Computed values

compound, case, theory, remark, activation barrier relative to the adsorbed state [eV], transition state energy with respect to the isolated reactants [eV], barrier for the back reaction of the adsorbed products [eV], "overall barrier height, largest energy difference between any state and a later, higher one, counting desorption [eV]"
Si(100)-(2×1) with H-Si-Si-H surface dimers, "reaction Si-H* + MoCl5 → Si-Cl* + MoHCl4 (ligand's swap with surface hydrogen), lateral cell area of 1.18 nm²", HSE06-D3(BJ)//r²SCAN+rVV10 with a CCSD(T) cluster correction, not checked against measurements, 0.79, -0.17, 0.77, 0.79
α-cristobalite SiO2(101) surface with a single-silanol density of 4.9 nm⁻², "reaction O-Si(nPr)Cl2* + H → O-Si(nPr)Cl* + HCl (ligand's removal by a hydrogen atom; following O-H* + Si(nPr)Cl3 → O-Si(nPr)Cl2* + HCl; the grafted Si is bonded to one O of the surface), lateral cell area of 1.63 nm²", rev-vdW-DF2//r²SCAN+rVV10, not checked against measurements, 0.44, 0.40, 0.51, 0.44